{"compound": "WMoN2", "space_group": "Pnnm", "system": "(100) surface, 7.4 Å film", "method": "PET-OMAD-S (machine-learned potential)", "γ_surf [J/m^2]": 2.1}
{"compound": "K3Na2Cl5", "space_group": "Immm", "system": "(100) surface, 4.2 Å film", "method": "PBEsol", "γ_surf [J/m^2]": 0.2}
{"compound": "LiCuClBr", "space_group": "#156", "system": "(11-20) surface plane, 9.7-Å-thick slab", "method": "PBE", "remark": "doubtful: it includes the strain energy of another functional's geometry", "γ_surf [J/m^2]": 0.0}
{"compound": "rock-salt ScSe", "space_group": "Fm-3m", "system": "(001) surface, 8.1 Å film", "method": "PBE", "remark": "doubtful: it includes the strain energy of another functional's geometry", "γ_surf [J/m^2]": 0.3}
{"compound": "AuCuIn", "space_group": "Cmcm", "system": "(001) surface, 6.8 Å film", "method": "PBE", "γ_surf [J/m^2]": 0.8}
{"compound": "TiNbRu4Al2", "space_group": "#166", "system": "(10-10) surface plane, 3.7-Å-thick slab", "method": "PBEsol", "γ_surf [J/m^2]": 3.0}
{"compound": "ordered Ga0.75Al0.25N", "space_group": "#8", "system": "(010) surface plane, 6.3-Å-thick slab", "method": "LDA", "γ_surf [J/m^2]": 2.2}
{"compound": "Hf3Zr2TiN6", "space_group": "#12", "system": "(100) surface plane, 4.7-Å-thick slab", "method": "MACE-MPA-0 (machine-learned potential)", "γ_surf [J/m^2]": 2.6}
{"compound": "rutile HfO2", "space_group": "P42/mnm", "system": "(001) surface, 9.7 Å film", "method": "vdW-DF-C09", "remark": "doubtful: it includes the strain energy of another functional's geometry", "γ_surf [J/m^2]": 2.1}
{"compound": "hcp La", "space_group": "P63/mmc", "system": "(10-10) surface, 15.9 Å film", "method": "PET-OMat-S (machine-learned potential)", "γ_surf [J/m^2]": 0.6}
{"compound": "ordered TaAs0.5P0.5", "space_group": "#44", "system": "(010) surface plane, 6.8-Å-thick slab", "method": "PBE", "γ_surf [J/m^2]": 2.4}
{"compound": "BaLiTeF", "space_group": "P4/nmm", "system": "(100) surface, 6.7 Å film", "method": "PBEsol", "γ_surf [J/m^2]": 0.6}
{"compound": "yttrium fluoride", "space_group": "#164", "system": "(10-10) surface plane, 6.8-Å-thick slab", "method": "PET-OMAD-S (machine-learned potential)", "γ_surf [J/m^2]": 0.4}
{"compound": "HfRhGa", "space_group": "#189", "system": "(10-10) surface plane, 18.8-Å-thick slab", "method": "PBE", "γ_surf [J/m^2]": 2.0}
{"compound": "rubidium graphite", "space_group": "#191", "system": "(10-10) surface plane, 4.3-Å-thick slab", "method": "LDA", "γ_surf [J/m^2]": 2.5}
{"compound": "WAl5", "space_group": "#182", "system": "(10-10) surface plane, 8.5-Å-thick slab", "method": "revPBE", "remark": "doubtful: it includes the strain energy of another functional's geometry", "γ_surf [J/m^2]": 2.0}
{"compound": "beta-FeB", "space_group": "Pnma", "system": "(001) surface, 8.0 Å film", "method": "LDA", "remark": "doubtful: it includes the strain energy of another functional's geometry", "γ_surf [J/m^2]": 3.5}
{"compound": "Mg3Cu5", "space_group": "#38", "system": "(010) surface plane, 17.9-Å-thick slab", "method": "PBE", "remark": "doubtful: it includes the strain energy of another functional's geometry", "γ_surf [J/m^2]": 1.2}
{"compound": "CdZnSSe", "space_group": "#26", "system": "(010) surface plane, 21.1-Å-thick slab", "method": "PBEsol+D3(BJ)", "remark": "doubtful: it includes the strain energy of another functional's geometry", "γ_surf [J/m^2]": 0.6}
{"compound": "In2AsSb", "space_group": "Pmn21", "system": "(100) surface, 4.5 Å film", "method": "rev-vdW-DF2", "remark": "doubtful: it includes the strain energy of another functional's geometry", "γ_surf [J/m^2]": 0.4}
{"compound": "Ti", "space_group": "P6/mmm", "system": "(10-10) surface, 16.7 Å film", "method": "PET-OMat-S (machine-learned potential)", "γ_surf [J/m^2]": 2.0, "experiment": "Ti (phase not stated): mean surface energy 1.69 J/m² (solid-vapor, at the melting point)"}
{"compound": "wurtzite aluminum arsenide", "system": "(10-10) surface plane, 7.0-Å-thick slab", "method": "PBE", "γ_surf [J/m^2]": 0.6}
{"compound": "ordered Hf0.5Zr0.5O2", "space_group": "#11", "system": "(010) surface plane, 5.4-Å-thick slab", "method": "PBE", "remark": "doubtful: it includes the strain energy of another functional's geometry", "γ_surf [J/m^2]": 1.6}
{"compound": "K3BrI2", "space_group": "#164", "system": "(10-10) surface plane, 4.3-Å-thick slab", "method": "PBE", "γ_surf [J/m^2]": 0.2}